DFT results

Crystal & System & Method & Remark & O-H stretching mode frequency (harmonic) [cm-1] & O–H bond length [Å] & Bader charge on H [e] \\
\hline
H interstitial in an amorphous In-Y mixed oxide (In:Y = 5:1 by moles of metal) & total charge -1, hydroxyl with metal–O distances 2.25 Å (In), 2.31 Å (Y), 2.62 Å (In), H lying 2.72 Å from the nearest other O & r2SCAN & a learned potential made the glass; this method's wavenumbers just missed their lab check & 3769 & 0.965 & 0.57 \\